1. MgCd4S5 (I-4), electrons: HSE06 + SOC S (900 K, doping 1e+18 cm⁻³) -435 uV/K, S (900 K, doping 1e+19 cm⁻³) -242 uV/K, S (900 K, doping 1e+20 cm⁻³) -90 uV/K
2. Ag2Sc2ZrS6 (P-31m): r2SCAN meta-GGA average on-site IFC (Ag) 27 N/m, average on-site IFC (Sc) 135 N/m, average on-site IFC (Zr) 157 N/m, average on-site IFC (S) 114 N/m
3. Rb3K3SrI8 (R-3m): r²SCAN+rVV10 1D u_rms(Rb) at 0 K 0.059 angstrom, 1D u_rms(K) at 0 K 0.070 angstrom, 1D u_rms(Sr) at 0 K 0.052 angstrom, 1D u_rms(I) at 0 K 0.053 angstrom
4. Bi₂InTe₄ (#166): PBEsol + SOC unscreened plasma energy ħω_pl 3.6 eV, Fermi velocity vF (rms) 0.47 ×10⁶ m/s, logarithmic moment ωln of the Eliashberg function 7.3 meV, ħω̄_2 8.7 meV, Eliashberg function moment 2∫ω α²F(ω) dω 95 meV², phonon energy ħω where cumulative λ(ω) reaches λ/2 8.7 meV
5. Ba₂O₆RuSr (#87): r2SCAN meta-GGA volume per atom 15.5 Å³/atom
6. Na₂O₇S₂ (#2), mobile electrons: r²SCAN + SOC S (600 K, doping 1e+18 cm⁻³) -512 uV/K, S (600 K, doping 1e+19 cm⁻³) -316 uV/K, S (600 K, doping 1e+20 cm⁻³) -138 uV/K
7. S₄Se₄SiV₄ (#216): r2SCAN meta-GGA ΔHf -0.99 eV atom⁻¹
8. HK₃MoOS₄ (#31): r²SCAN and r²SCAN+rVV10 static relative permittivity 6.2
9. BiInLa₂O₇ (#74): r²SCAN + SOC undoped electrical conductivity over relaxation time at 900 K 0.0010 ×10¹⁸ per Ω m s
10. ordered Hf₀.₈₇₅Zr₀.₁₂₅O₂ (#119): r2SCAN meta-GGA (remark: signs depend on the cell's orientation) NLO coefficient d31 -0.24 pm/V
11. LiMgAs (F-43m): HSE06 + SOC undoped electrical conductivity over relaxation time at 900 K 0.00010 ×10¹⁸ per Ω m s
12. FeO₁₂P₃TiZn (#161): r²SCAN+U average phonon frequency of the Zn atoms 131 cm⁻¹, average phonon frequency of the Fe atoms 267 cm⁻¹, average phonon frequency of the Ti atoms 335 cm⁻¹, average phonon frequency of the P atoms 644 cm⁻¹, average phonon frequency of the O atoms 509 cm⁻¹
13. AsSeTe (#12): HSE06 + SOC electrical conductivity per relaxation time σ/τ of the undoped material in its most conductive direction at 300 K 0.00027 ×10¹⁸ per Ω m s, electrical conductivity per relaxation time σ/τ of the undoped material in its most conductive direction at 600 K 0.056 ×10¹⁸ per Ω m s, electrical conductivity per relaxation time σ/τ of the undoped material in its most conductive direction at 900 K 0.58 ×10¹⁸ per Ω m s, σ/τ (no doping, second principal direction, T = 300 K) 0.00015 ×10¹⁸ per Ω m s, σ/τ (no doping, second principal direction, T = 600 K) 0.040 ×10¹⁸ per Ω m s, σ/τ (no doping, second principal direction, T = 900 K) 0.43 ×10¹⁸ per Ω m s
14. BaCdFSb (#129), p-type transport: HSE06 + SOC S (900 K, doping 1e+18 cm⁻³) 87 uV/K, S (900 K, doping 1e+19 cm⁻³) 378 uV/K, S (900 K, doping 1e+20 cm⁻³) 210 uV/K, S (900 K, doping 1e+21 cm⁻³) 90 uV/K
15. Pr2Sn2O7 (Fd-3m), at 600 K: r2SCAN meta-GGA phonon frequency below which 50% of the heat is carried 52 cm⁻¹, phonon frequency below which 90% of the heat is carried 186 cm⁻¹
16. Pt₄Sb₄Zr₃ (#121), mobile electrons: r²SCAN + SOC (remark: The undoped crystal's own electrons and holes change the coefficient by 10 μV/K or more up to 10¹⁸ per cm³ at 900 K, and the second set's often at heavier doping and lower temperature too. Those values hang on the gap, and on giving electrons and holes the same relaxation time. HSE06 gives these bands a gap of 1.31 eV) maximum power factor per unit relaxation time (PF/τ) at 300 K 11 ×10¹⁰ W/(m K² s), maximum power factor per unit relaxation time (PF/τ) at 600 K 35 ×10¹⁰ W/(m K² s), maximum power factor per unit relaxation time (PF/τ) at 900 K 57 ×10¹⁰ W/(m K² s)
17. elpasolite F₆InKRb₂, mobile electrons: r²SCAN + SOC maximum power factor per unit relaxation time (PF/τ) at 300 K 3.1 ×10¹⁰ W/(m K² s), maximum power factor per unit relaxation time (PF/τ) at 600 K 8.6 ×10¹⁰ W/(m K² s), maximum power factor per unit relaxation time (PF/τ) at 900 K 15 ×10¹⁰ W/(m K² s)
18. sulvanite Cu₃NbSe₄: r2SCAN meta-GGA high-frequency edge of the phonon DOS 322 cm⁻¹, highest longitudinal-optic mode frequency at the Brillouin zone centre 320 cm⁻¹, average phonon wavenumber 159 cm⁻¹, Debye temperature from the first moment of the phonon density of states 305 K, largest phonon band gap 66 cm⁻¹, zero-point energy (ZPE) 29.5 meV/atom
19. HNaS (#11), p-type transport: HSE06 + SOC S (300 K, doping 1e+18 cm⁻³) 670 uV/K, S (300 K, doping 1e+19 cm⁻³) 472 uV/K, S (300 K, doping 1e+20 cm⁻³) 283 uV/K, S (300 K, doping 1e+21 cm⁻³) 125 uV/K
20. ordered MgGeAs₁.₅P₀.₅ (#5), mobile electrons: HSE06 + SOC S (300 K, doping 1e+18 cm⁻³) -292 uV/K, S (300 K, doping 1e+19 cm⁻³) -184 uV/K, S (300 K, doping 1e+20 cm⁻³) -145 uV/K, S (300 K, doping 1e+21 cm⁻³) -61 uV/K
21. L12 Pt₃Sc: PBEsol + SOC unscreened plasma energy ħω_pl 4.6 eV, Fermi velocity vF (rms) 0.41 ×10⁶ m/s, DOS at EF summed over both spin channels 0.75 per eV per atom, electron–phonon coupling constant λ 0.30, transport EPC parameter 0.31, energy below which phonons contribute 50% of the transport coupling constant λtr 14 meV
22. Bi2OS2 (Cmc21), at 300 K: r2SCAN meta-GGA phonon thermal conductivity (κph) 1.3 W/m-K, isotopically pure lattice thermal conductivity 1.3 W/m-K, lattice thermal conductivity at a crystallite size of 100 nm 1.1 W/m-K, lattice component of thermal diffusivity 0.76 mm²/s, CV 1.68 MJ/(m³ K), anharmonic linewidth/frequency (heat-capacity-weighted, %) 6.2
23. ordered Sr₁.₅Ca₀.₅CuO₃ (#8), absolute temperature 300 K: r2SCAN meta-GGA a-axis lattice thermal conductivity of a single 100 nm grain 3.5 W/m-K, lattice contribution to the thermal conductivity along b within one grain of size 100 nm 5.0 W/m-K, single-grain lattice thermal conductivity κl (c axis, 100 nm grain) 3.4 W/m-K
24. In2TeSe2 (C2/m): r²SCAN+rVV10 high-frequency edge of the phonon DOS 243 cm⁻¹, highest longitudinal-optic mode frequency at the Brillouin zone centre 243 cm⁻¹